- rhombohedral ScSb₃Se₄Te₂ (R3m), +2% uniaxial strain along [0001], other dimensions held: DFT (LDA) (remark: doubtful: the gap is so narrow that the bands may be inverted) electron effective mass 0.14 m_e
- rhombohedral ScInGa₂O₆ (R3), +3% shear strain between [1-100] and [11-20]: DFT-PBEsol electron effective mass 0.29 m_e
- TlBiSe2 (R-3m): DFT-r2SCAN electron effective mass 0.13 m_e
- wurtzite GaP (P6₃mc), +1.5% uniaxial strain along [1-100], other dimensions held: TASK (remark: doubtful) electron effective mass 0.20 m_e [observed: unstrained GaP (zincblende, F-43m): electron mass 0.35 m_e]
- lanarkite-type Pb₂MoO₅, -2% uniaxial strain along [010]: DFT (LDA) electron effective mass 1.00 m_e
- trigonal MgZn₂S₂Se (P3m1): DFT-PBE electron effective mass 0.16 m_e
- hexagonal ordered YIn₀.₅Ga₀.₅O₃ (P6̄m2), -1% uniaxial strain along [11-20]: DFT-PBEsol electron effective mass 0.37 m_e
- BaSrTi2O6 (R3m), +1% biaxial strain in the (0001) plane: PBEsol+U electron effective mass 0.97 m_e
- TiNiGe half-Heusler: DFT-r2SCAN electron effective mass 0.94 m_e
- monoclinic AsB₃O₆ (C2): LAK electron effective mass 1.15 m_e
- orthorhombic ordered PbZr₀.₅Ti₀.₅O₃ (Pmm2): DFT-PBEsol (remark: doubtful) electron effective mass 1.01 m_e
- monoclinic BeCd₂HgTe₄ (Pm), -1.5% biaxial strain in the (010) plane: AM05 electron effective mass 0.07 m_e
- MgLa2O4 (I4/mmm), +1.6% biaxial strain in the (001) plane: DFT-PBE electron effective mass 0.66 m_e
- rhombohedral ordered Mg₀.₅Cd₀.₅SnO₃ (R3), +5.4% shear strain between [11-20] and [0001]: PBE+D3(BJ) electron effective mass 0.20 m_e
- Mg5Zn2O7 (C2/m), +4.5% uniaxial strain along [010], other dimensions held: r²SCAN+D4 electron effective mass 0.32 m_e
- BiSi2NbO8 (I-4m2), +2.25% uniaxial strain along [001]: DFT-r2SCAN electron effective mass 1.63 m_e
- trigonal La₃AlO₆ (P3m1): DFT-PBE electron effective mass 0.65 m_e
- monoclinic ordered MoS₀.₇₅SeTe₀.₂₅ (Cm), +1.6% uniaxial strain along [010], other dimensions held: PBE+D3(BJ) (remark: doubtful) electron effective mass 0.66 m_e
- HfSiC2 (R3m): DFT-PBE (remark: doubtful) electron effective mass 0.44 m_e
- fluorite CeO₂, -1% biaxial strain in the (111) plane: DFT (LDA) (remark: doubtful) electron effective mass 3.25 m_e
- trigonal ordered Cd₀.₂₅Mg₀.₇₅S₀.₆₂₅Se₀.₃₇₅ (P3m1), +1.5% biaxial strain in the (0001) plane: PBE+D3(BJ) electron effective mass 0.21 m_e
- orthorhombic WO₃ (Cmcm), -3% uniaxial strain along [100], other dimensions held: DFT-PBEsol electron effective mass 0.34 m_e [observed: unstrained WO3 (P21/c): electron mass 0.9 m_e (298 K, approximate value)]
- hexagonal WS₂ (P6₃/mmc), +1.5% uniaxial strain along [1-100]: PBE+D3(BJ) (remark: doubtful) electron effective mass 0.53 m_e
- 10H-ZnS, -1% uniaxial strain along [11-20]: DFT-PBEsol electron effective mass 0.17 m_e [observed: unstrained ZnS (phase not stated): electron mass 0.28 m_e (at Γ)]